DFT results

According to r2SCAN shifted to the HSE06 gap, rhombohedral Cs2Sr(CO3)2 [R-3m, rhombohedral] has a refractive index at long wavelengths of 1.63, an electronic permittivity of 2.64, a refractive index at 589 nm of 1.64, a birefringence at long wavelengths of 0.131, a birefringence at 589 nm of 0.139 and a Abbe number of 61. According to r²SCAN, orthorhombic TlRa2LaCu2O7 [Pmm2, orthorhombic] has a hole mass (along c) of 0.38 m_e and a hole mass (along a) of 0.39 m_e.